Simulation summary

Compound  Space group  System  Functional  Remark  Result
zinc blende BP  F-43m, cubic  interstitial nitrogen, q = +1, without phonon-carrier scattering  r2SCAN + T-matrix and Boltzmann transport  this method missed its lab check on dopants that give free carriers  threshold defect concentration (lowering the lattice thermal conductivity at 300 K by 10%) 3.1e+18 cm⁻³; threshold defect concentration (lowering the lattice thermal conductivity at 300 K by 50%) 5.4e+19 cm⁻³
3C-SiC  F-43m  As on Si's site, charge +1, no free-carrier scattering  r2SCAN + T-matrix and Boltzmann transport  this method missed its lab check on dopants that give free carriers; the defect's scattering is probably a little low; may not be converged in the phonon mesh  threshold defect concentration (lowering the lattice thermal conductivity at 300 K by 10%) 5.7e+18 cm⁻³; threshold defect concentration (lowering the lattice thermal conductivity at 300 K by 50%) 1.2e+20 cm⁻³
wurtzite InN  P63mc, hexagonal  substitutional aluminum impurity at the indium site, neutral charge state, isotropic average  PBEsol (partly with r2SCAN force constants) + T-matrix and Boltzmann transport  the same calculation in r2SCAN missed its lab check; the host's gap nearly or wholly closes in this functional  threshold defect concentration (lowering the lattice thermal conductivity at 300 K by 10%) 8e+18 cm⁻³; threshold defect concentration (lowering the lattice thermal conductivity at 300 K by 50%) 1.4e+20 cm⁻³
wurtzite AlN  P63mc, hexagonal  substitutional calcium impurity at the aluminum site, direction-averaged, defect charge -1, carrier-phonon scattering not included  r2SCAN + T-matrix and Boltzmann transport  this method missed its lab check on dopants that give free carriers; the defect's scattering is probably a little low  threshold defect concentration (lowering the lattice thermal conductivity at 300 K by 10%) 4.6e+18 cm⁻³; threshold defect concentration (lowering the lattice thermal conductivity at 300 K by 50%) 8.3e+19 cm⁻³
wurtzite GaN  -  substitutional antimony impurity at the gallium site, direction-averaged, defect charge +2, carrier-phonon scattering not included  HSE06 (partly with r2SCAN force constants) + T-matrix and Boltzmann transport  the same calculation in r2SCAN missed its lab check on dopants that give free carriers; the defect's scattering is probably a little low  threshold defect concentration (lowering the lattice thermal conductivity at 300 K by 10%) 1.5e+19 cm⁻³; threshold defect concentration (lowering the lattice thermal conductivity at 300 K by 50%) 2.2e+20 cm⁻³
α-Al2O3  R-3c, rhombohedral  substitutional molybdenum impurity at the aluminum site, neutral defect with 3 unpaired electrons, directionally averaged  r2SCAN + T-matrix and Boltzmann transport  this method missed its lab check; leaves out scattering by the defect's spin or reorientation  threshold defect concentration (lowering the lattice thermal conductivity at 300 K by 10%) 3e+19 cm⁻³; threshold defect concentration (lowering the lattice thermal conductivity at 300 K by 50%) 5.5e+20 cm⁻³
beta-Si3N4  P63/m  B on N's site, 2c (on the threefold axis) N site, neutral, B relaxed off the site, averaged over directions  PBEsol (partly with r2SCAN force constants) + T-matrix and Boltzmann transport  the same calculation in r2SCAN missed its lab check; this method makes the pure crystal's conductivity far too high; a defect's relative effect may be much too large  threshold defect concentration (lowering the lattice thermal conductivity at 300 K by 10%) 1.6e+19 cm⁻³; threshold defect concentration (lowering the lattice thermal conductivity at 300 K by 50%) 2.6e+20 cm⁻³
alpha-BeO  -  substitutional chlorine impurity at the oxygen site, direction-averaged, defect charge +1, carrier-phonon scattering not included  r2SCAN + T-matrix and Boltzmann transport  this method missed its lab check on dopants that give free carriers; the defect's scattering is probably a little low  threshold defect concentration (lowering the lattice thermal conductivity at 300 K by 10%) 1e+19 cm⁻³; threshold defect concentration (lowering the lattice thermal conductivity at 300 K by 50%) 1.3e+20 cm⁻³
rock salt MgO  -  substitutional chromium impurity at the magnesium site, charge state +1, 3 unpaired electrons, free-carrier scattering neglected  PBEsol (partly with r2SCAN force constants) + T-matrix and Boltzmann transport  the same calculation in r2SCAN missed its lab check on dopants that give free carriers; the defect's scattering is probably a little low; leaves out scattering by the defect's spin or reorientation  threshold defect concentration (lowering the lattice thermal conductivity at 300 K by 10%) 9.5e+19 cm⁻³
zinc blende AlSb  -  substitutional tin impurity at the antimony site, q = -1, without phonon-carrier scattering  PBEsol (partly with r2SCAN force constants) + T-matrix and Boltzmann transport  the same calculation in r2SCAN missed its lab check on dopants that give free carriers; the defect's scattering is probably a little low; the change in the bonds probably reaches beyond the atoms calculated  threshold defect concentration (lowering the lattice thermal conductivity at 300 K by 10%) 8.4e+19 cm⁻³
C  Fd-3m, cubic  aluminum on a lattice site, q = -1, without phonon-carrier scattering  HSE06 (partly with r2SCAN force constants) + T-matrix and Boltzmann transport  the same calculation in r2SCAN missed its lab check on dopants that give free carriers  threshold defect concentration (lowering the lattice thermal conductivity at 300 K by 10%) 1.8e+18 cm⁻³; threshold defect concentration (lowering the lattice thermal conductivity at 300 K by 50%) 3.1e+19 cm⁻³
cubic GaAs  -  substitutional tellurium impurity at the arsenic site, q = +1, without phonon-carrier scattering  PBEsol (partly with r2SCAN force constants) + T-matrix and Boltzmann transport  the same calculation in r2SCAN missed its lab check on dopants that give free carriers; the defect's scattering is probably a little low  threshold defect concentration (lowering the lattice thermal conductivity at 300 K by 10%) 2.7e+19 cm⁻³; threshold defect concentration (lowering the lattice thermal conductivity at 300 K by 50%) 5.1e+20 cm⁻³